Simulation summary

DFT-r2SCAN predicts that sulfur at the phosphorus position in InPd5P (space group P4/mmm) (on 1 of 4 sublattice sites) has a lattice constant a of 3.966 Å, a lattice parameter c of 6.955 Å, a mean dopant-site bond length (CN = 8) of 2.453 Å and a volume change per atom of 0.431 %. r2SCAN+D3(BJ) gives bromine at the selenium position (site 1 of 2) in ordered MoS0.5SeTe0.5 (space group P3m1) (on 1 of 8 sublattice sites) a lattice constant a of 3.330 Å, a lattice parameter c of 13.10 Å, a mean dopant-site bond length (CN = 3) of 2.643 Å and a volume change per atom of 0.415 %. DFT (LDA) gives oxygen at the nitrogen position (next to 4 Sc) in Sc2InN3 (space group P3m1) (x_O = 8.33%) a lattice constant a of 3.448 Å, a lattice parameter c of 8.321 Å, a mean dopant-site bond length (CN = 4) of 2.109 Å and a volume change per atom of 0.042 %. rev-vdW-DF2 gives Ge2BiSbTe5 (space group R3m) a lattice constant a of 4.260 Å and a lattice parameter c of 53.77 Å. PBE+D3(BJ) predicts that BiSb3Te6 (space group Cm) has a lattice constant a of 7.445 Å, a b-axis length of 4.305 Å and a lattice parameter c of 20.12 Å. DFT-r2SCAN predicts that Cd3S2Se (space group I-4m2) has a lattice constant a of 4.218 Å and a lattice parameter c of 17.87 Å. DFT-PBEsol gives ordered In0.5Ga0.5Sb (space group P3m1) a lattice constant a of 4.453 Å, a lattice parameter c of 7.349 Å, a theoretical density of 5.632 g/cm³, an avg. NN distance rNN of 2.697 Å and a minimum interatomic distance of 2.657 Å. DFT-PBE predicts that PtPdGeSi (space group P21/m) has a lattice constant a of 5.749 Å, a b-axis length of 3.600 Å and a lattice parameter c of 6.193 Å. DFT-PBEsol gives a (110)-oriented film of InP (around 8 Å in thickness) a lattice constant a of 4.150 Å, a b-axis length of 5.870 Å, an avg. NN distance rNN of 2.521 Å and a geometric thickness (center to center of the outermost atoms) of 6.735 Å. DFT-PBE gives AgKLi2F4 (space group I-4) a lattice constant a of 5.540 Å and a lattice parameter c of 7.392 Å. DFT-r2SCAN predicts that copper at the silicon position (next to 1 Ni, 5 Pt and 2 Si) in NiPt3Si4 (space group P21/m) (x_Cu = 12.5%) has a lattice constant a of 5.443 Å, a b-axis length of 3.459 Å, a lattice parameter c of 12.04 Å, a mean dopant-site bond length (CN = 8) of 2.563 Å and a volume change per atom of -0.852 %. DFT-PBEsol predicts that Zn3SeTe2 (space group Cm) has a lattice constant a of 15.55 Å, a b-axis length of 4.189 Å, a lattice parameter c of 9.980 Å and a cell angle beta (conventional cell) of 105.8 degrees.